crystal, method, specific interface energy γi [J m⁻²]
ErBi on AlN(0001), DFT-r2SCAN, 1.05
ErSi on SiGe(110), DFT-r2SCAN, 0.94